First-principles data

Compound, Symmetry, Case, Theory, Result
Pb₉Te₁₀, R3̄m, (0001)-oriented surface, DFT (r2SCAN), vacuum work function 5.7 eV
Au₈Mg, C2/m, -, DFT (r2SCAN), atomic volume 17 Å3/atom
CaNa₂GeO₄, P4̄2₁c, no spin, DFT (r2SCAN), calculated density 3.69 g/cc; atomization energy per atom 4.62 eV/atom
Mg2Hf2Pd, I4/mmm, -, DFT-PBEsol, calculated density 8.54 g/cc; DOS at the Fermi level 0.94 per eV per atom